DFT results

We ran PET-OMat-S (machine-learned potential) on MnAlSi [P4/nmm] and found that its bulk modulus K is 142 GPa.
We ran PET-MAD-S 1.6 (machine-learned potential) on TaPt₆Ga [P4/mmm, tetragonal] and found that its bulk modulus K is 196 GPa.